Crystal	Symmetry	System	Theory	E$_{form}$ [eV]
UCoAs$_{2}$	P4/nmm	neutral N$_{\mathrm{i}}$ defect, pure-element reservoirs, 32-atom supercell	MACE-MPA-0 (machine-learned potential)	0.62
Zn$_{13}$Al$_{2}$	R$\bar{3}$m	neutral H$_{\mathrm{i}}$ defect, Al-rich limit, 30-atom supercell	DFT (PBEsol)	1.21
TaNb$_{4}$TiC$_{3}$	Cm	neutral V$_{\mathrm{C}}$ defect (next to 4 Nb and 2 Ti), pure-element reservoirs, 36-atom supercell	r2SCAN meta-GGA	2.96
LaCoNi	P-6m2	neutral H interstitial, 24-atom cell, from the pure elements	MACE-MPA-0 (machine-learned potential)	-0.53